Computed values

BaMg₂Au intermetallic, thin film exposing the (001) face, ca. 13 Å thick, in the ordered crystal's own setting, outermost Mg sites occupied by Cd / DFT (r2SCAN) / density of states within about 0.2 eV of the Fermi level: 0.612 states/eV per atom